* cluster of 6 Ag atoms on a single layer of 1T-SnS2, energetically preferred 3D or upright adsorption geometry: r²SCAN+rVV10 minimum Ag–Ag distance within the cluster 2.68 Å, shortest distance to a surface S atom 2.49 Å, cluster net charge from Bader analysis 1.09 e, μ_spin(cluster), Hirshfeld 0.0 μB, E_adh, frozen free-cluster reference (positive = bound) 4.33 eV